Computed values

We ran DFT-r2SCAN on CsCaZrF7 (space group Cmcm) and found that its calculated direct band gap is 6.82 eV.
When tetrafluorobenzene (space group P21/c) is calculated with r²SCAN+rVV10, the calculated direct band gap is 4.41 eV.
We ran r²SCAN+rVV10 on C12H24Al2F12N24Zn3 (space group R-3) and found that its calculated direct band gap is 4.59 eV.
When CsUI6 (space group R-3) is calculated with DFT-HSE06, the calculated direct band gap is 1.89 eV.
When Ca2MnRhO6 (space group P21/m) is calculated with DFT-HSE06, the calculated direct band gap is 1.09 eV.
When Mn2FeTaO6 (space group R3) is calculated with DFT-HSE06, the calculated direct band gap is 2.84 eV and the calculated energy gap including spin-orbit interaction is 2.82 eV.
We ran DFT-HSE06 on RbTlHg2Se4 (space group I222) and found that its calculated direct band gap is 2.09 eV, its calculated energy gap including spin-orbit interaction is 1.92 eV and its calculated smallest same-k valence-to-conduction gap with SOC is 2.01 eV.
We ran DFT-HSE06 on LiMnCrO4 (space group Imma) and found that its calculated direct band gap is 2.75 eV.
When K10O3Br4 (space group I4/mmm) is calculated with DFT-HSE06, the calculated direct band gap is 2.19 eV and the calculated energy gap including spin-orbit interaction is 2.19 eV.
We ran DFT-HSE06 on K3NaVCl6 (space group R-3c) and found that its calculated direct band gap is 4.48 eV.
We ran GW (G₀W₀@r²SCAN) on Hf3O3N2 (space group Cm) and found that its calculated direct band gap is 5.02 eV, its quasiparticle renormalization factor Z at the VBM is 0.78, its quasiparticle renormalization factor Z at the CBM is 0.82, its calculated energy gap including spin-orbit interaction is 4.77 eV and its calculated smallest same-k valence-to-conduction gap with SOC is 4.98 eV.
We ran r²SCAN+rVV10 on Cs2LuScS4 (space group P-3m1) and found that its calculated direct band gap is 2.85 eV.